DFT results

Q: What does r2SCAN meta-GGA give for the recoil ejection of HfF from the surface of fluorinated monoclinic HfO₂(-111) at a coverage of 18.3 F nm⁻² (HfF with its bridging ligands kicked collectively along the outward normal, 4 Hf–O + 3 Hf–F + 1 F–Hf bonds to the surface, Hf depth 2.72 Å below the top atom, cell area 1.31 nm², 0 K)?
A: The mean partial charge from Bader analysis on the fluorine attached to it before momentum transfer is -0.74 e, the mean partial charge from Bader analysis on the hafnium attached to it before momentum transfer is 2.73 e and the mean partial charge from Bader analysis on the oxygen attached to it before momentum transfer is -1.32 e.